DFT results

Formula; Space group; System; Method; Remark; Result
4H-SiC; P63mc; Fe on Si's site, site 2b at 1/3 2/3 0.25; HSE06; -; "transition level ε(2+/+) measured from the VBM 0.08 eV; transition level ε(2+/+) measured down from the CBM 3.06 eV; transition level ε(-/2-) measured from the VBM 2.86 eV; transition level ε(-/2-) measured down from the CBM 0.28 eV"
Al5As3S3; Pmm2; V_As defect, on the 1c site with fractional coordinates (0.5, 0, 0.26); r2SCAN with HSE06 band edges; further charges may be stable; spectral width of the emission at T = 300 K (e⁻ capture, initial q = +1) 0.45 eV
Mg2ZnP2; P3m1; Li_Mg defect, Wyckoff position 1a (0, 0, 0); r2SCAN with HSE06 band edges; -; "transition level ε(0/-) measured from the VBM 0.01 eV; transition level ε(0/-) measured down from the CBM 1.64 eV"
Mg(NH3)2Cl2; C2/m; -; r2SCAN+rVV10; -; calculated electronic band gap 5.49 eV
hexagonal WSi2; P6222; (10-10) face, W termination above 2 Si, from the bulk band edges; r²SCAN; -; IP 4.02 eV
Al2GeO4F2; Pnma; S_F defect; r2SCAN with HSE06 band edges; further charges may be stable; "ZPL energy for hole capture by the -1 charge state 3.92 eV; Franck–Condon relaxation energy on hole trapping by the -1 charge state 1.02 eV; mean phonon energy ħω for hole capture at q = -1 70 meV; lower bound on the Huang–Rhys factor S for hole capture in charge state -1 14.5; classical hole capture barrier from the configuration coordinate diagram (initial charge -1) 2.06 eV; emission peak energy for radiative hole capture in charge state -1 2.90 eV"
ZnGeAsP; Cc; Eu_Zn defect; r2SCAN with HSE06 band edges; further charges may be stable; "transition level ε(+/0) measured from the VBM 0.35 eV; transition level ε(+/0) measured down from the CBM 1.26 eV"
monoclinic HfO2; P21/c; (Sr_Hf–Sr_Hf) defect complex; r²SCAN; "the host may rearrange around Sr_Hf–Sr_Hf(+1); a lower state of Sr_Hf–Sr_Hf(+1) may be missing; the host may rearrange around Sr_Hf–Sr_Hf(0)"; transition level ε(+/0) measured from the VBM 0.10 eV
Bi2AsS2; C2/m; O on S's site, site 4i at 0.33 0 0.42, in the growth that favours it most; r2SCAN+rVV10 with HSE06 band edges; -; formation energy ΔEf with the Fermi level at the center of the bandgap 0.62 eV
ZnZrNb2O8; P2; V_Nb defect, 1d site at (0.5, 0.89, 0.5); DD-RSH-CAM; -; "transition level ε(3+/2+) measured from the VBM 1.28 eV; transition level ε(3+/2+) measured down from the CBM 4.54 eV; transition level ε(0/-) measured from the VBM 2.40 eV; transition level ε(0/-) measured down from the CBM 3.42 eV; transition level ε(-/5-) measured from the VBM 3.02 eV; transition level ε(-/5-) measured down from the CBM 2.80 eV"
monoclinic ZrO2; -; H_i defect, under the most favorable growth conditions for the defect; r2SCAN with HSE06 band edges; -; formation energy ΔEf with the Fermi level at the center of the bandgap 0.69 eV
AgZnScF6; P-31c; (10-12) surface, ending in 2 F over 2 F and ZnSc, from the bulk band edges; r²SCAN; -; electron affinity (EA) 3.76 eV
SrCu(OH)4·H2O; P2/c; (100) surface, ending in half a plane of O over H and H; r²SCAN; -; atom-projected moment m of the Cu atoms closest to the surface 0.67 μB
β-K2SO4-type Cs2ZnCl4; -; (100) face, Cs termination above 2 Cl, Cl, Zn and Cs, from the bulk band edges; r2SCAN+rVV10; -; electron affinity (EA) 1.74 eV
2H-MoS2; P63/mmc; In on Mo's site; r2SCAN+rVV10 with HSE06 band edges; further charges may be stable; "transition level ε(0/-) measured from the VBM 0.43 eV; transition level ε(0/-) measured down from the CBM 1.04 eV"
Zr3Fe2Si3; Cmcm; (021) surface, ending in ZrFe over Si; r²SCAN; -; E_surf 2.11 J m-2
GaAs; -; (H_i–Cu_Ga) defect complex; HSE06; -; "transition level ε(0/-) measured from the VBM 0.15 eV; transition level ε(0/-) measured down from the CBM 1.20 eV"
Sc3In3ZrSe8; R-3m; Sc on Zr's site, in the growth that favours it most; r2SCAN+rVV10 with HSE06 band edges; -; formation energy ΔEf with the Fermi level at the center of the bandgap -0.15 eV
TaPd2; Immm; -; r²SCAN; -; distance between the nearest tantalum and palladium atoms 2.77 Å
SrTm2S4; Pnma; (100) face, Sr termination above S; r²SCAN; -; E_surf 0.69 J m-2
CaTiTeO6; P312; Te vacancy; r2SCAN with HSE06 band edges; -; "transition level ε(-/2-) measured from the VBM 3.01 eV; transition level ε(-/2-) measured down from the CBM 1.29 eV; transition level ε(2-/3-) measured from the VBM 3.64 eV; transition level ε(2-/3-) measured down from the CBM 0.65 eV; transition level ε(3-/4-) measured from the VBM 3.67 eV; transition level ε(3-/4-) measured down from the CBM 0.62 eV"
CoSbS3; Pnma; Co_Sb defect; HSE06; -; "transition level ε(0/-) measured from the VBM 0.05 eV; transition level ε(0/-) measured down from the CBM 1.01 eV; transition level ε(-/2-) measured from the VBM 0.75 eV; transition level ε(-/2-) measured down from the CBM 0.30 eV"
MnAlCl6; C2; -; HSE06; -; calculated Eg (1L) 1.62 eV
Mg2CoRh5B2; P4/mbm; (210) face, Rh2B2 termination above Rh; r²SCAN; -; WF 4.96 eV